crystal	symmetry	case	theory	remark	result
tetragonal Sc2Ir11AuIn2	I4/mmm	-	PET-OMat-S (machine-learned potential)	without LO-TO splitting	maximum zone-center phonon frequency (no LO-TO splitting) 261 cm^-1
monoclinic ordered TiS0.8Se1.2	Cm	Cm order with 50% unlike pairs	vdW-DF-C09	doubtful: it includes the strain energy of another functional's geometry	E_form -1.41 eV per atom